Computed values

HSE gives Zn2HfSnO6 (R3) (1 + 1 superlattice) an electron effective mass of 0.32 electron masses.

r²SCAN predicts that HgCaGe (P6<sub>3</sub>/mmc) (remark: doubtful) has a density of states within about 0.4 eV of the Fermi level of 0.181 states/eV per atom.